| compound | space group | case | functional | remark | maximum zone-center phonon frequency (no LO-TO splitting) [1/cm] |
|---|---|---|---|---|---|
| SrGdO4 | Cm, monoclinic | lattice fixed to that of SrLaO4 | DFT (PBEsol) | doubtful: the cells may be in different spin or electronic states, so their differences needn't come from the stated change; without LO-TO splitting | 1064 |
| Hf3PtSe8 | P-3m1 | +1.6% biaxial strain in the (0001) plane, other dimensions held | rVV10 | without LO-TO splitting | 213 |